Calculated properties

According to r2SCAN+rVV10, a surface O atom (bonded to Si, and to Nb of the adsorbate; level with the adsorbate-free surface's top heavy atom; one of 2 alike) beside the adsorbed product of the step O-H* + O-NbCl4* → (O)2NbCl3* + HCl (earlier: NbCl5 binds at O-H and loses Cl as HCl) on a-SiO₂ functionalized with OH at 4.1 groups/nm² (surface coverage 0.69 nm⁻²) (remark: one small patch, and a learned potential made the glass; the surface is metastable, as it has a lower form; the product may have lower forms) has a bond length O-Si of 1.62 Å and a bond length O-Nb (to the adsorbate) of 1.89 Å.